Computed values

formula & case & method & remark & work function Φ [eV] \\
\hline
zirconium germanide (Zr$_2$Ge) & slab model of the (101) surface, roughly 10 angstroms thick & HSE12s & doubtful: this k-mesh is coarse for a metal & 3.38 \\